DFT results

Q: What does RPBE give for pseudomorphic Re/Au(110) (remark: the same calculation in r2SCAN+rVV10 missed its lab check on wetting)?
A: The incremental formation energy per atom of layer 3 vs. unstrained bulk metal is -0.11 eV.

Q: What does rev-vdW-DF2 give for pseudomorphic molybdenum on the bare (100) face of cubic-phase TaN (remark: the same calculation in r2SCAN+rVV10 missed its lab check on wetting; includes a change of the substrate itself; a soft, vacancy-free slab, unlike the real crystal; the slab's layers can slide, which moves energies by 0.2 eV)?
A: The incremental formation energy per atom of layer 3 vs. unstrained bulk metal is 0.13 eV.

Q: What does GGA-PBEsol give for pseudomorphic W/Zr(0001) (remark: the same calculation in r2SCAN+rVV10 missed its lab check on wetting; a layer relaxed to another structure in this method)?
A: The incremental formation energy per atom of layer 3 vs. unstrained bulk metal is 1.00 eV.

Task: estimate the r2SCAN+rVV10 result for pseudomorphic Ta on Pd(100) (remark: this method missed its lab check on wetting; the program warned about an electronic state; the slab's magnetism may be an artefact).
Answer: incremental formation energy per atom of layer 3 vs. unstrained bulk metal 0.32 eV